## Rb2PdCdHgCl8 (space group Cm, No. 8)
DFT-PBEsol results
calculated bandgap energy: 1.82 eV